Simulation summary

Q: What does LAK on r2SCAN geometries give for an O atom (bonded to 2 Ga and 1 Zn; 3.85 Å from the defect) at interstitial H (charge +1; as a hydroxyl; nearest metals Ga at 2.5 Å, Ga at 2.6 Å, In at 2.6 Å, Ga at 2.9 Å and Zn at 3.1 Å) in non-crystalline InGaZnO4 (remark: such values missed their lab check; a learned potential made the glass)?
A: The quadrupole coupling C_Q of ¹⁷O is 5.22 MHz.